Calculated properties

compound; symmetry; case; theory; remark; isotropic hyperfine coupling constant of ¹⁷⁷Hf [MHz]; axial part (A∥ − A_iso)/2 of the ¹⁷⁷Hf hyperfine tensor [MHz]
baddeleyite-type HfO2; -; Ba substituting for Hf adjacent to S substituting for O (BaHf–SO), charge +1, spin 1/2, on the O site with 3 Hf at a mean 2.08 Å, about C1 symmetry, nucleus: Hf with 6 O at 2.02 to 2.22 Å and 1 S at 2.48 Å, 2.48 Å from the atom with the most spin; DFT-HSE06; "this charge is never the stable one; the isotropic part lacks core polarization"; -13.0; -0.95
HfZrO4; Pc; F on O's site next to La on Hf's site, polar orthorhombic phase, Hf and Zr in alternate (001) planes, charge -1, spin 1/2, on the O site with 1 Hf and 2 Zr at a mean 2.11 Å, about C1 symmetry, nucleus: Hf with 7 O at 2.05 to 2.23 Å, 3.38 Å from the atom with the most spin; DFT-HSE06; "hardly checked against measurements for such a metal; the isotropic part lacks core polarization"; 28.6; -0.84